Computed values

Compound & Space group & Case & Theory & Remark & Result \\
\hline
MoSTe & Cm & -1.5% uniaxial strain along [010] & rVV10 & - & lowest optical phonon at the zone centre (negative if imaginary) 75.75 cm⁻¹ \\
NbOsSb & F-43m & - & PET-OMat-S (machine-learned potential) & - & longitudinal speed of sound in a polycrystal 4.866 km/s; transverse speed of sound in a polycrystal 2.450 km/s; elastic Debye temperature 300.4 K \\
L21 NbRu2Al & - & +1.5% biaxial strain in the (001) plane, other dimensions held & r2SCAN+D3(BJ) & - & density of states within about 0.2 eV of the Fermi level 0.042 states/eV per atom; energy relative to the unstrained cell 11.82 meV/atom; mean in-plane stress, positive in tension 8.490 GPa \\
AlGa3Se4 & C2 & - & DFT (PBEsol) & doubtful & hole mass (harmonic mean over directions) 0.562 m_e \\